First-principles data

With LDA, we obtain for an ultrathin sheet of CaBi2O4 [R-3m] (2 ML) a harmonic mean of the directional hole effective masses of 1.229 m_e.

Calculations on a sheet of TiSnPtS6 [R3] (3 layers) with HSEsol yield a harmonic mean of the directional hole effective masses of 0.519 m_e.

Calculations on Fr2Te3 [Cmc21] with rMS-RPBEl yield a harmonic mean of the directional hole effective masses of 1.615 m_e.

With LDA, we obtain for MgZnSe2 [Pmn21] a harmonic mean of the directional hole effective masses of 0.329 m_e.